## PtNiGe2 (Pmc21), (010) surface, 11.9 Å film
DFT (PBE) results
remark: doubtful: it includes the strain energy of another functional's geometry
E_surf: 1.57 J/m2

## (110) tetragonal ordered Si0.5Ge0.5O2 surface (I41md), 6.5 Å slab
DFT (r2SCAN) results
E_surf: 1.22 J/m2

## (101) tetragonal MoNi surface (P4/mmm), 6.4 Å slab
DFT (PBE) results
remark: doubtful: it includes the strain energy of another functional's geometry
E_surf: 2.28 J/m2

## (001) orthorhombic Ta2TiC3 surface (Immm), 18.8 Å slab
MACE-MPA-0 (machine-learned potential) results
E_surf: 3.18 J/m2

## (110) face-centered cubic platinum surface, 15.2 Å slab
DFT (PBEsol) results
E_surf: 2.33 J/m2
expt.: Pt (Fm-3m): mean surface energy 2.28 J/m² (polycrystal)

## (100) monoclinic ordered W0.4Mo0.6 surface (C2/m), 6.5 Å slab
EAM (force field) results
E_surf: 2.54 J/m2

## (110) orthorhombic cesium strontium chloride surface (Cmcm), 4.1 Å slab
PBE+D3 results
remark: doubtful: it includes the strain energy of another functional's geometry
E_surf: 0.41 J/m2

## (010) cotunnite-type calcium hydride surface (Pnma), 8.8 Å slab
SCAN results
remark: doubtful: it includes the strain energy of another functional's geometry
E_surf: 0.75 J/m2

## (010) orthorhombic CoNiGeSi surface (Pmn21), 10.5 Å slab
PET-OMat-S (machine-learned potential) results
E_surf: 1.85 J/m2

## (11-20) rhombohedral ordered AlP0.5As0.5 surface (R3m), 7.9 Å slab
DFT (PBEsol) results
E_surf: 0.87 J/m2

## (11-20) trigonal TaSi2C3 surface (P3m1), 6.3 Å slab
DFT (LDA) results
remark: doubtful: it includes the strain energy of another functional's geometry
E_surf: 2.52 J/m2

## (11-20) trigonal B3P2Sb surface (P3m1), 6.8 Å slab
PET-OMAD-S (machine-learned potential) results
E_surf: 1.42 J/m2

## (010) orthorhombic W3GeSi5 surface (Imm2), 4.9 Å slab
DFT (PBE) results
E_surf: 2.63 J/m2

## (110) tetragonal WMoGeSi3 surface (P4mm), 9.1 Å slab
PET-MAD-S 1.6 (machine-learned potential) results
E_surf: 2.01 J/m2

## HfZrC2 (R-3m), (11-20) surface, 5.0 Å film
DFT (LDA) results
remark: doubtful: it includes the strain energy of another functional's geometry
E_surf: 4.02 J/m2

## (100) orthorhombic TiPdSi2 surface (Pmn21), 7.8 Å slab
DFT (PBE) results
E_surf: 1.12 J/m2